Q: What does DFT (r2SCAN) give for MnAu intermetallic [Pm-3m, no. 221] (remark: not the ground state)?
A: The total magnetic moment per atom is 2.16 μB/atom.

Task: estimate the DFT (PBEsol) result for CoPd intermetallic [Pm-3m, no. 221] (in the unit cell of CoFe).
Answer: total magnetic moment per atom 1.07 μB/atom
When unstrained CoPd (Fm-3m) is measured, the saturation moment per atom is 1.16 μB (extrapolated to 0 K and infinite field, magnetic induction).

Q: What does DFT-LDA give for RePtSb [F-43m]?
A: The total magnetic moment per atom is 0.24 μB/atom.

Q: What does DFT (r2SCAN) give for Co3Pd intermetallic [Imm2, no. 44] (spin-polarized, FM)?
A: The total magnetic moment per atom is 1.50 μB/atom.

Task: estimate the RPBE result for MnWSb2 [P-3m1].
Answer: total magnetic moment per atom 0.80 μB/atom

Task: estimate the DFT (PBE) result for Cr2Sc5B2C5 [Cmmm, no. 65].
Answer: total magnetic moment per atom 0.00 μB/atom

Task: estimate the SCAN result for NdS [Fm-3m] (-1.2% uniaxial strain along [001]).
Answer: total magnetic moment per atom 1.79 μB/atom

Task: estimate the DFT (r2SCAN) result for vanadium gallium oxide (VGa3O6) [R3, no. 146].
Answer: total magnetic moment per atom 0.00 μB/atom

Task: estimate the DFT-LDA result for CrFeCoZn intermetallic [F-43m, no. 216] (remark: doubtful: the cells may be in different spin or electronic states, so their differences needn't come from the stated change).
Answer: total magnetic moment per atom 0.67 μB/atom

Q: What does DFT (PBEsol) give for MnFePtNi intermetallic [Pmm2, no. 25] ((001) biaxial strain, ε = -1%)?
A: The total magnetic moment per atom is 0.00 μB/atom.

Q: What does rSCAN give for H4CuO2Cl2 [C2/m, no. 12] (remark: not the ground state)?
A: The total magnetic moment per atom is 0.11 μB/atom.

Task: estimate the DFT (r2SCAN) result for cubic spinel Rh2CuO4.
Answer: total magnetic moment per atom 0.15 μB/atom

Task: estimate the DFT (PBE) result for WTi2VO8 [C2/m] (-0.5% biaxial strain in the (010) plane).
Answer: total magnetic moment per atom 0.23 μB/atom

Q: What does DFT (PBEsol) give for copper nickel manganese oxide (CuNiMn4O8) [F-43m, no. 216]?
A: The total magnetic moment per atom is 0.79 μB/atom.

Q: What does WC give for CrSn2 intermetallic [P6_422, no. 181] (remark: not the ground state)?
A: The total magnetic moment per atom is 1.13 μB/atom.

Task: estimate the DFT-LDA result for chromium thiophosphate [C2/m, no. 12] (-2.25% (001) biaxial strain, out-of-plane dimension fixed).
Answer: total magnetic moment per atom 0.50 μB/atom

Task: estimate the DFT (r2SCAN) result for a two-dimensional crystal of Fe2SbPSe6.
Answer: total magnetic moment per atom 0.20 μB/atom

Q: What does DFT (PBEsol) give for niobium manganese boride (NbMnB4) [Pmmm, no. 47] (-1.5% axial strain in the [010] direction)?
A: The total magnetic moment per atom is 0.00 μB/atom.

Q: What does PBE+U give for gadolinium yttrium molybdenum boride (GdY2MoB7) [Cmcm, no. 63]?
A: The total magnetic moment per atom is 0.66 μB/atom.

Q: What does rev-vdW-DF2 give for NiMnCl2I2 [Cm, no. 8]?
A: The total magnetic moment per atom is 1.15 μB/atom.

Task: estimate the vdW-DF-cx result for scandium gold iron oxide (ScAu2FeO4) [C2/m, no. 12] (+1% (001) biaxial strain, out-of-plane dimension fixed).
Answer: total magnetic moment per atom 0.00 μB/atom

Task: estimate the DFT (r2SCAN) result for magnetite (ferroferric oxide) [Fd-3m, no. 227] (in the unit cell of Ga3O4).
Answer: total magnetic moment per atom 2.00 μB/atom
In experiments on unstrained Fe3O4 (spinel, Fd-3m), the saturation moment per atom is 0.6 μB (from saturation magnetisation).

Q: What does PBE+U give for cesium nickel hafnium fluoride (CsNiHfF7) [Cmcm, no. 63]?
A: The total magnetic moment per atom is 0.20 μB/atom.

Q: What does DFT (PBE) give for ScCo4Si [P-6m2] (-2.4% biaxial strain in the (0001) plane)?
A: The total magnetic moment per atom is 0.67 μB/atom.